First-principles data

formula & space group & case & theory & result & measured \\
\hline
Zr3P2Te & R-3m, #166 & wavelength: 633, thickness: 10 & PBEsol & minimum principal-axis plasma energy ħω_p,min 2.97 eV; ratio of the two largest principal plasma energies (smaller/larger) 1; reflectance at 633 nm 58 %; LSPR quality factor −ε′/ε″ (λ = 633 nm) 0.36; L* value 75; red–green coordinate a* 5 & - \\
MgMo2CH4 & P-3m1, #164 & - & r²SCAN & formation energy from the elements 0.09 eV/atom & - \\
KVW3O12 & P1, #1 & - & at 0 K, r2SCAN & maximum r_ij^S 26.84 pm/V; clamped n³r along the optimal direction 267.9 pm/V; maximum clamped n³r/ε (ε along the applied field) 8.45 pm/V & - \\
MgRh2Al & Fm-3m, #225 & - & PBEsol & mass density 7.80 g/cm^3; density of states at the Fermi energy 0.28 per eV per atom & - \\
Hf3GeO8 & P1, #1 & - & r²SCAN & calculated E_gap 4.83 eV & - \\
In(NO2)Cl2 & Imm2, #44 & - & rev-vdW-DF2 & formation energy from the elements -0.81 eV/atom & - \\
Hg2SnCl6 & C2/m, #12 & - & r²SCAN & mass density 4.89 g/cm^3; formation energy with respect to competing phases 46 meV/atom; cohesive energy per atom 2.22 eV/atom & - \\
lithium tungsten oxide & P-1, #2 & window: 700 1400 & PBEsol & absolute Raman efficiency of the dominant line in the 700–1400 cm⁻¹ window 647.3 10⁻⁹ per cm and steradian; combined scattering efficiency of all Raman peaks from 700 to 1400 cm⁻¹ (longitudinal optical phonons omitted) 1206.9 10⁻⁹ per cm and steradian; area of the most intense Raman band in the 700–1400 cm⁻¹ range as a percentage of the full-spectrum area 30 %; ω_max(Γ) without LO-TO splitting 834 cm⁻¹ & - \\
Nb5Se4 & I4/m & - & r²SCAN & flat-surface absorptance averaged over the solar spectrum 44 %; visible light transmission (VLT) at 200 nm film thickness 0.0 % & - \\
Y5Ir2Bi & I4/mcm & - & r²SCAN & mass density 8.29 g/cm^3; formation energy with respect to competing phases 28 meV/atom; cohesive energy per atom 5.48 eV/atom; density of states at the Fermi energy 0.87 per eV per atom & - \\
molybdenum monocarbide & R3m, #160 & - & r²SCAN & mass density 8.66 g/cm^3; formation energy with respect to competing phases 162 meV/atom; cohesive energy per atom 6.62 eV/atom; density of states at the Fermi energy 0.55 per eV per atom & MoC (hcp): density 8.58 g/cm³ \\
cadmium silicon diphosphide & I-42d, #122 & - & HSE06 & magnetic moment 0.00 Bohr magnetons per atom & - \\
SiN & Cmc21 & - & r²SCAN & formation energy from the elements -0.98 eV/atom & - \\
CsBeI3 & Immm, #71 & - & r2SCAN+rVV10 & formation energy from the elements -1.15 eV/atom & - \\
Fe2Se3 & Cc & - & r²SCAN & magnetic moment 0.00 Bohr magnetons per atom & - \\
B2 muriate of potash & Pm-3m, #221 & - & HSE06 & calculated smallest valence-to-conduction band separation at the same k-point 6.76 eV & KCl (rocksalt, Fm-3m): band gap 8.4 eV \\
Li2In2GeSe6 & Cc, #9 & - & r2SCAN+rVV10, averaged at 300 K & direction-averaged hole mass 1.33 m_e & - \\
Be2P2O7 & C2/m & - & HSE06 & calculated smallest valence-to-conduction band separation at the same k-point 8.28 eV & - \\
Sr2YN2 & P-3m1 & - & r2SCAN+rVV10 & atomic volume 22.2 A^3/atom & - \\
Bi2As & P-3m1 & - & vdW-DF3-opt2 & atomic volume 32.6 A^3/atom & - \\
Na2Ca2N & P-3m1, #164 & - & optB86b-vdW & magnetic moment 0.00 Bohr magnetons per atom & - \\
Pd5Cd4Si & P4/mmm & wavelength: 633, thickness: 10 & PBEsol & ⟨σ_abs⟩/V over the 700–1350 nm band for a small sphere in H₂O 4.5 μm² per μm³; mean imaginary relative permittivity ε″ due to interband transitions in the 800–2500 nm range 38.0 & - \\
YAlGe & Cmcm, #63 & - & isotropic Eliashberg theory in r2SCAN & isotropic Eliashberg T_c 0.0 K & - \\
CaGa2As2 & R-3m & - & r²SCAN & ε_∞ (r2SCAN) 12.64 & - \\
ordered Mg0.5Zn0.5Ga3 & Fm-3m, #225 & - & r²SCAN & formation energy from the elements 0.05 eV/atom & - \\
Sr4Ga3Al3O13 & P-43n, #218 & - & r²SCAN & calculated smallest valence-to-conduction band separation at the same k-point 3.59 eV & - \\
Li5Nb5W3O24 & R3, #146 & - & r²SCAN & ε_∞ (r2SCAN) 5.06 & - \\
KY2CuS4 & Cmcm & temperature: 300, bands: hse06, carriers: holes, doping: 19 & perturbation theory (r2SCAN) & high-frequency dielectric constant used as input to AMSET 5.8 & - \\
MgTi2C & P63/mmc, #194 & - & PBEsol & phonon-limited TCR at 300 K 0.42 % per K & - \\
VCrB2 & Amm2 & - & r²SCAN & atomic volume 8.6 A^3/atom & - \\
HfTiInC & P63mc, #186 & - & r2SCAN+rVV10 & magnetic moment 0.00 Bohr magnetons per atom & - \\
K2HgO2 & I4/mmm, #139 & - & r²SCAN & effective mass of electrons 1.04 m_e & - \\